Computed values

* NaBiSn2O6 [R3]: PBEsol θ_D^el 419.2 K
* MnCo3 [Pm-3m]: PET-OMat-S (machine-learned potential) θ_D^el 585.8 K
* Ca6Ge2SO [C2/m]: MACE-MPA-0 (machine-learned potential) θ_D^el 305.9 K
* Li2TaNbO6 [R3]: PET-MAD-S 1.6 (machine-learned potential) θ_D^el 529.5 K